Calculated properties

O3SSr [No. 11], (010) surface plane, 7.9 Å thick by HSE06@PBE -> calculated band gap 5.2 eV
NiTiZr2 [No. 99], (110) surface plane, 8.7 Å thick by HSEsol -> calculated band gap 0.0 eV
t-HfO2, (101) surface plane, 8.8 Å thick by GW (G₀W₀@r²SCAN) -> calculated band gap 6.7 eV [measured: bulk HfO2 (monoclinic, P21/c): band gap 5.7 eV]
Ir3W [No. 59], (001) surface plane, 9.6 Å thick by DFT-HSE06 -> calculated band gap 0.0 eV
PSc3 [No. 62] by DFT-HSE06 -> calculated band gap 0.0 eV
PtNi2Cu3 [Cm] by DFT-HSE06 -> calculated band gap 0.0 eV
Al2Co3GaMn3Ta3 [No. 44] by DFT-HSE06 -> calculated band gap 1.4 eV
Pb3SSe2TeZn [No. 38] by HSE12 (remark: doubtful: it relaxed to a cell whose proportions differ from the given one's by over 8%) -> calculated band gap 1.1 eV